Simulation summary

formula	space group	theory	E_mix (ref. CaLaAsS and CaLaPS, both R3m) [meV per atom]
monoclinic Ca3La3As2PS3	Cm	AM05	0.859